DFT results

When neutral carbon on the nitrogen site (C_N) in C2Hf2NTi (P3m1, #156) (24-atom simulation cell, with respect to the elemental phases) is calculated with GGA-PBEsol, the ΔEf is 1.92 eV.
We ran HISS on the Ag4Sn (110) surface (I4/m, #87) (film 13.8 angstroms in thickness) and found that its workfunction is 3.79 eV.
We ran AM05 on the (100) surface of TlSbO4 (Cmmm) (10.3 Å film) (remark: doubtful: it includes the strain energy of another functional's geometry) and found that its E_surf is 1.46 J/m2.
We ran r2SCAN meta-GGA on Cd substituting for Mn in Ca2MnSbO6 (P21/m) (1 in 4) (remark: not the ground state) and found that its substitution energy E_sub is 2.81 eV.
We ran r2SCAN+D3(BJ) on the (100) surface of Be2Y2SiO7 (P-421m) (7.3 Å film) and found that its E_vac − E_CBM is 1.22 eV.
We ran HSE03 on the NbSc2Zn (110) surface (P4/mmm, #123) (film 6.5 angstroms in thickness) (remark: doubtful: it includes the strain energy of another functional's geometry) and found that its E_surf is 1.32 J/m2.
We ran r2SCAN+D3(BJ) on a neutral Se vacancy (next to 1 In) in YInSe3 (P3m1) (35-atom cell, from the pure elements) and found that its ΔEf is 2.22 eV.
We ran LDA (VWN) on the CrNi4 (101) surface (I4/m, #87) (film 8.7 angstroms in thickness) (remark: doubtful: it includes the strain energy of another functional's geometry) and found that its E_surf is 3.44 J/m2.
When Cd5STe4 (Cm, #8) is calculated with r2SCAN meta-GGA, the a is 7.864 angstrom, the unit cell dimension b is 4.549 angstrom, the lattice parameter c is 18.73 angstrom, the theoretical density is 5.529 g/cc, the average nearest-neighbor distance is 2.748 angstrom and the mean Te–neighbor distance (4 nearest neighbors) is 2.818 angstrom.
We ran HSE06 hybrid DFT on FeSeO (P21/c) and found that its computed minimum vertical band gap is 2.478 eV.
We ran r2SCAN meta-GGA on the (100) surface of RhCu2In (I-4m2) (5.8 Å film) and found that its E_surf is 1.52 J/m2.
We ran GGA-PBEsol on a (001) film of PtCu4 (about 7 Å thick, with Co for the outermost Cu) and found that its workfunction is 5.05 eV.
We ran GGA-PBEsol on germanium incorporated on the indium sublattice (Ge_In) (10-fold site) in BaIn9Rh2 (P6/mmm, #191) (on 1 of 18 sublattice sites) and found that its substitution energy E_sub is 0.48 eV.
When a neutral interstitial oxygen atom (O_i) in Al4CoCu2 (R-3m, #166) (28-atom host supercell) is calculated with PBEsol+DMFT, the maximum long-time d-shell magnetic moment in the paramagnetic phase is 0.364 μB and the highest instantaneous on-site magnetic moment of the d electrons is 1.395 μB.
When a 2D slab of Pd2SSeTe2 (P3m1, #156) (2 monolayers) is calculated with HISS, the density of electronic states g(E) within roughly 0.2 eV on either side of the Fermi level is 0.321 states/eV per atom.
We ran DFT-LDA on a neutral copper vacancy defect (v_Cu) (next to 8 Au, 2 Cu and 2 Ni) in Au4Cu3Ni (Pmmm, #47) (32-atom host supercell) and found that its density of electronic states g(E) within roughly 0.4 eV on either side of the Fermi level is 0.545 states/eV per atom.
When a neutral yttrium vacancy defect (v_Y) (next to 2 P and 3 S) in P3S4Y8 (C2/m, #12) (30-atom simulation cell, with respect to the elemental phases) is calculated with LAK (remark: doubtful: it includes the strain energy of another functional's geometry), the ΔEf is 2.16 eV.
We ran GGA-PBEsol on HfTi3Mo4N4 (I4mm) and found that its polycrystalline P-wave velocity is 7.200 km s⁻¹, its polycrystalline shear wave velocity is 4.024 km s⁻¹ and its Debye temperature from elastic constants is 583.3 K.
When the Cu2Rb2S4Zr (010) surface (C2/m, #12) (film 5.7 angstroms in thickness) is calculated with MVS, the ionization potential is 3.23 eV.
When the (110) surface of Ag4Al (I4/m) (9.0 Å film) is calculated with HSE06 hybrid DFT (remark: doubtful), the density of electronic states g(E) within roughly 0.2 eV on either side of the Fermi level is 0.269 states/eV per atom.
When As2CuY (C2/m, #12) is calculated with r2SCAN meta-GGA, the density of electronic states g(E) within roughly 0.4 eV on either side of the Fermi level is 0.192 states/eV per atom.
We ran r2SCAN meta-GGA on iron incorporated on the tin sublattice (Fe_Sn) in SnS2 (tin disulfide) (I41/amd, #141) (on 1 of 8 sublattice sites) and found that its substitution energy E_sub is 0.94 eV.
When Mo2W2Cr9 (R3m) is calculated with GGA-PBEsol, the formation energy from the elements is 0.09 eV/atom.
We ran r2SCAN meta-GGA on Co4Cu (P-6m2, #187) and found that its formation energy from the elements is 0.05 eV/atom.
We ran r2SCAN+SOC on zirconium incorporated on the niobium sublattice (Zr_Nb) in C3HfNb2 (P-3m1, #164) (on 1 of 8 sublattice sites) and found that its density of electronic states g(E) within roughly 0.4 eV on either side of the Fermi level is 0.276 states/eV per atom.
We ran optB88-vdW on Ca2VIr3 (P63/mmc) and found that its density of electronic states g(E) within roughly 0.4 eV on either side of the Fermi level is 0.719 states/eV per atom.
When HfIn2Ru8Sc5 (P2/m, #10) is calculated with r2SCAN meta-GGA, the computed E_gap is 0.00 eV.
We ran HSE06 hybrid DFT on neutral aluminum on the yttrium site (Al_Y) in AlCuMg3PdY3 (P3, #143) (27-atom host supercell) and found that its density of electronic states g(E) within roughly 0.4 eV on either side of the Fermi level is 0.537 states/eV per atom.
When Pt5SbSn (P4/mmm, #123) is calculated with GGA-PBEsol, the density of electronic states g(E) within roughly 0.4 eV on either side of the Fermi level is 0.388 states/eV per atom.
We ran GGA-PBEsol on hafnium incorporated on the nickel sublattice (Hf_Ni) in L12 FeNi3 (on 1 of 24 sublattice sites) and found that its density of electronic states g(E) within roughly 0.4 eV on either side of the Fermi level is 0.906 states/eV per atom, its spin polarisation near the Fermi level is -56.67 % and its largest single-site spin moment (m_max) is 2.863 μB.
We ran HSE06 hybrid DFT on the Ni3Sb (100) surface (I4/mmm, #139) (film 9.2 angstroms in thickness) and found that its workfunction is 4.64 eV.
When a 2D slab of Mo2STe3 (Pmn21, #31) (layer number N = 1) is calculated with HSE06 hybrid DFT (remark: doubtful), the ionization potential is 5.09 eV.